With PBE, we obtain for ordered Sr₀.₅Ca₀.₅Hf₀.₅Zr₀.₅O₃ (space group No. 82) (remark: doubtful: the cell and its end members may not have kept one structure) an energy of mixing from SrCaHf2O6 and SrCaZr2O6 in the I-42m structure of 0.113 meV/atom.